Mg₂In₂Se₅ in P3̄m1
functional: r2SCAN+rVV10
nearest neighbours (In–Se): 2.50 Å
nearest neighbours (Mg–Se): 2.68 Å

KSmP₂S₆ in P2₁
functional: r2SCAN meta-GGA
nearest neighbours (P–S): 1.97 Å
nearest neighbours (Sm–S): 2.91 Å
nearest neighbours (K–S): 3.20 Å

FeSn₂(BO₃)₂ in C2/m
functional: r2SCAN+U+rVV10
nearest neighbours (B–O): 1.37 Å
nearest neighbours (Fe–O): 2.06 Å
nearest neighbours (Sn–O): 2.15 Å

Ag₅(BF₄)F₄ in I4̄
functional: r2SCAN meta-GGA
nearest neighbours (B–F): 1.40 Å
nearest neighbours (Ag–F): 2.36 Å

Lu₂CuO₄ in I4/mmm
functional: r2SCAN meta-GGA
nearest neighbours (Cu–O): 1.90 Å
nearest neighbours (Lu–O): 2.20 Å

RbLiF₂ in C2/c
functional: r2SCAN meta-GGA
nearest neighbours (Li–F): 1.80 Å
nearest neighbours (Rb–F): 2.82 Å

CsCeCuS₃ in Cmcm
functional: r2SCAN+rVV10
nearest neighbours (Cu–S): 2.29 Å
nearest neighbours (Ce–S): 2.71 Å
nearest neighbours (Cs–S): 3.48 Å

Te2Se in P63mc
functional: r2SCAN+rVV10
nearest neighbours (Te–Se): 2.85 Å
nearest neighbours (Te–Te): 3.01 Å

PdAu₁₅ in P6̄m2
functional: r2SCAN meta-GGA
nearest neighbours (Au–Au): 2.85 Å
nearest neighbours (Pd–Au): 2.86 Å

WO₃N₂H₄ in P3₂21
functional: r2SCAN+U+rVV10
nearest neighbours (N–H): 1.03 Å
nearest neighbours (W–O): 1.75 Å

CdGeO₃ ilmenite in R3̄
functional: r2SCAN meta-GGA
nearest neighbours (Ge–O): 1.89 Å
nearest neighbours (Cd–O): 2.20 Å

CaCo₂Si₂ in I4/mmm
functional: r2SCAN meta-GGA
nearest neighbours (Co–Si): 2.25 Å
nearest neighbours (Ca–Si): 3.04 Å